| Compound | Symmetry | System | Functional | Remark | Result |
|---|---|---|---|---|---|
| baddeleyite-type (P21/c) Hf0.5Zr0.5O2 with 12.5% V substitution and 3.12% charge-compensating vacancies, both as a share of cation sites | - | relaxed lattice parameters and positions (zero stress), one Zr14Hf13V4O64 SQS, no configurational averaging | HSE06 on r2SCAN+rVV10 geometries | not checked against measurements | energy difference from the polar Pca2_1 phase, E − E(Pca2_1) -76.0 meV per formula unit |
| monoclinic HfO2 | P21/c | interstitial N, net spin 0 μB at charge -1 and 1 μB at charge -2 | HISS | a lower electronic state was found; one charge is never the lowest (negative U); one vibration describes it poorly; from an extrapolated curve; such values missed their lab check | Huang–Rhys factor on the q = -2 potential energy surface, starting from the q = -1 structure 120 |
| BHBr2/Mo(110) adsorption system | - | - | RPBE//rev-vdW-DF2 | the same calculation in rev-vdW-DF2 missed its lab check on binding energies; some starts fell apart, so it may be short-lived | harmonic Gibbs free energy of adsorption at 10 Pa and 200 °C -0.45 eV; harmonic Gibbs free energy of adsorption at 10 Pa and 300 °C -0.19 eV; harmonic Gibbs free energy of adsorption at 10 Pa and 400 °C 0.07 eV |
| rutile TiO2 with 2 Al_Ti and 1 V_O per 16-f.u. cell | - | stress-free, lowest-energy arrangement identified | PBEsol | not checked against measurements | energy relative to 0.875 rutile TiO2 + 0.063 corundum Al2O3 81.1 meV per formula unit |
| Ti(OtBu)4 adsorbed on hydroxylated α-Al2O3(0001), with 15.3 bridging OH per nm² | - | coverage 0.73 per nm², intact | r2SCAN+rVV10 | not checked against measurements | adsorption energy, negative when adsorption is favourable -1.09 eV |
| La,Mo-codoped polar orthorhombic HfO2 (Pca2₁) with 6.25% La and 3.12% Mo on the cation sites | - | fully relaxed (zero stress), one Hf29La2MoO64 SQS realization, single ferroelectric domain, Voigt axes 1 ∥ long lattice vector and 3 ∥ P counted from fluorite | PBEsol | not checked against measurements | piezoelectric coefficient e33 -1.60 C/m2; piezoelectric coefficient e31 -2.13 C/m2; piezoelectric coefficient e32 -1.58 C/m2; piezoelectric coefficient e15 -0.27 C/m2; piezoelectric coefficient e24 0.68 C/m2 |
| the gas-phase dissociative electron attachment e⁻ + BaMe → Ba + CH3⁻ | - | - | PBE0-D3(BJ)//ωB97X-D3(BJ) | not checked against measurements | thermochemical reaction threshold ΔE(0 K) 2.00 eV |
| Ni2Si (dinickel silicide) | Pnma | oxygen trapped by the nickel vacancy, minimum-energy site among the crystallographically distinct Ni positions | r2SCAN+rVV10 on rescaled r2SCAN geometries | not checked against measurements; includes the vacancy's move to another kind of site | log10 of the vacancy concentration per host atom required to trap 50% of the O at 100 °C -15.6; log10 of the vacancy concentration per host atom required to trap 50% of the O at 400 °C -9.0; log10 of the vacancy concentration per host atom required to trap 50% of the O at 800 °C -5.9 |
| pseudomorphic Rh/V(110) | - | - | RPBE | the same calculation in r2SCAN+rVV10 missed its lab check on wetting | energy per atom to add ML 1, referenced to strain-free bulk metal (negative if wetting) -0.78 eV; layer 2 addition energy per atom, relative to the equilibrium bulk metal 0.47 eV; layer 3 addition energy per atom, relative to the equilibrium bulk metal 0.19 eV; change in surface energy on adding the first monolayer, relative to the bulk metal -1.93 J/m2; Eb(1 ML) = (E_slab + N E_atom − EML/slab)/N 5.76 eV; energy per film atom to move the first monolayer from on top of the substrate to just below its top layer 0.52 eV |
| H-H bond scission in adsorbed H2 to give 2 H* on Rh(111) precovered by 7.9 O nm⁻² | - | simulation cell of 1.01 nm² in the surface plane | r2SCAN+rVV10//rev-vdW-DF2 | the same calculation in rev-vdW-DF2 missed its lab check on clean surfaces' barriers; the layer rearranges into a higher form than its reference, and a lower one may exist; the search may have missed a lower arrangement of the layer; getting through the layer probably has a higher barrier; the slab's lower magnetic state isn't used | reaction barrier measured from the adsorbed reactant 0.03 eV; reverse reaction barrier with respect to separately adsorbed products 0.58 eV; transition-state energy relative to the gas-phase reactant -0.05 eV |
| Nb (niobium metal) | Im-3m | unsupported (100) film with a thickness of 0.66 nm, made, thickness of 4 atomic planes | r2SCAN | this method missed its lab check on elements' work functions; magnetic here, unlike the bulk, perhaps spuriously | work function 3.62 eV |
| the reaction Ir(C2H4)* → Ir* + C2H4* on Al/Ir-terminated IrAl(110) | - | - | rev-vdW-DF2 | this method puts whole depositions too far uphill | energy of reaction with all species adsorbed separately 0.43 eV |
| interstitial O in amorphous InGaZnO4 | - | at a site where it rests at charge 0 as a peroxide ion, with O bonded to Ga at 2.04 Å, Zn at 2.16 Å, In at 2.27 Å, and O bonded to Ga at 2.06 Å, Ga at 2.15 Å, In at 2.42 Å, Fermi level at the conduction band minimum, against ½O2 | DD-PBE0 | a learned potential made the glass; not checked against measurements, and a related check on crystals missed; a single hole may be bound too weakly; one site in one model | formation energy at charge -1 -0.11 eV |
| aqueous cleavage of the Si-F bond of Si(OSiH3)3-F (a cluster model of fluorinated SiO2) by water (helped by F⁻) | - | extra explicit waters: 3, etchant: 1 M, mechanism: associative | ωB97M-V/C-PCM//B3LYP-D4 | this method missed its lab check | Gibbs free energy of the reactant complex relative to the separated reactants at 25 °C 28.5 kJ mol⁻¹; Gibbs free energy of the first transition state (Si-O bond formation) relative to the separated reactants at 25 °C 50.9 kJ mol⁻¹; relative Gibbs energy of intermediate 1 (adduct, 25 °C, separated reactants = 0) 34.7 kJ mol⁻¹; G(TS2, 2 H transfers) − G(separated reactants) at 25 °C 46.1 kJ mol⁻¹; G(INT2, adduct) − G(separated reactants) at 25 °C 35.4 kJ mol⁻¹; ΔG‡ for Si-F bond cleavage via TS3 measured from the separated reactants at 25 °C 54.4 kJ mol⁻¹ |
| two-quintuple-layer α-In2Se3 slab (tetrahedral sides away from the van der Waals gap) during interlayer slip from AbBcA-BaCcB to AbBcA-CbAaC | - | under 1 GPa of vertical compressive stress, atomic planes lettered upward, capitals mark anions | LDA | not checked against measurements | monolayer (1L) 2D stiffness C11 71.7 N/m; monolayer (1L) 2D stiffness C12 30.3 N/m |
| reaction Ti(CH3)Cp2* → Ti(CH3)(Cp)* + (Cp)* on Al-terminated Al3Ti(110) | - | - | rev-vdW-DF2 | this method puts whole depositions too far uphill | energy of reaction with all species adsorbed separately -0.10 eV |
| C at the Σ9 symmetric tilt boundary with GB plane (114) and tilt axis [1-10] in bcc W | - | 1 solute atom per 0.85 nm² | PBEsol | only its sign in r2SCAN was checked against measurements | Rice-Wang change in cleavage work per impurity atom (negative when embrittling), impurity left in place on cleavage 0.41 eV |
| Al adatom on Al-terminated A15 Mo3Al(210) | - | unreconstructed surface, lowest-energy termination | RPBE | the same calculation in r2SCAN missed its lab check on pure metals' adatoms; may include the magnetism of the slab's underside; this ideal face wouldn't be stable in equilibrium | migration barrier along [001] 1.39 eV; migration energy barrier transverse to [001] 2.18 eV |
| gas-phase ligand exchange between Ga(C2H5)3 and Al(CH3)3 to form Ga(C2H5)2(CH3) and Al(C2H5)(CH3)2 | - | - | ωB97X-D3(BJ) | - | length of the new gallium–carbon bond in the first reaction product 1.97 Å; Ga–C Mayer bond order in the first product (new bond) 1.05; Hirshfeld partial charge on the Ga atom of the first product 0.51 e; newly formed Al–C bond distance in product 2 1.96 Å; Mayer bond order of the second product's new aluminum–carbon bond 1.01; Hirshfeld partial charge q(Al) in the second product 0.58 e |
| beta-Si3N4 | P63/m | C on N's site next to interstitial O, charge +2, spin 1/2, on the N site with 3 Si at a mean 1.73 Å, about C1 symmetry, nucleus: Si with 4 N at 1.70 to 1.92 Å, 2.75 Å from the atom with the most spin | HSE06 | the isotropic part lacks core polarization | isotropic HFCC of ²⁹Si -59.2 MHz; ²⁹Si dipolar hyperfine coupling T (A∥ = a_iso + 2T) -3.54 MHz |
| fluorinated β-Ga2O3 (010) surface with an F coverage of 11.6 nm⁻² | - | reaction GaCl* + F* + HCl(g) → GaCl2* + HF(g) at a top Ga atom (originally bonded to 3 F and 2 O), lateral cell area of 1.37 nm² | HSE06-D3(BJ)//r2SCAN+rVV10 | not checked against measurements; a state may be metastable; the surface is metastable, as it has a lower form | reaction energy of the ligand's uptake -0.17 eV |
| SiH3SiH2(ads) on Ru(0001) with an initial acetylacetonate coverage of 1.9 per nm² | - | 1.59 nm² cell, acac: acetylacetonate | RPBE//rev-vdW-DF2 | the same calculation in rev-vdW-DF2 missed its lab check on clean surfaces; an adsorbate has partly split; an adsorbed state may be short-lived; the clean surface's cell may differ in width | ΔΔE_ads vs. clean surface (positive = weaker binding) 0.45 eV |
| wurtzite-structure AlN with 41.7% of its cation sites occupied by In | - | relaxed lattice parameters and positions (zero stress), one Al28In20N48 SQS, no configurational averaging | PBEsol | - | ε11^S (static, ⊥ c) 10.10; c-axis static dielectric constant, strain-clamped 11.52 |
| zincblende Ge0.5Si0.5 | F-43m | Ba_Si | DD-RSH-CAM | not converged with the cell's size; a charge may not be stable; unreliable, as a larger cell changes the relaxation energy greatly | avg. phonon energy (h⁺ capture at q = -1) 21 meV |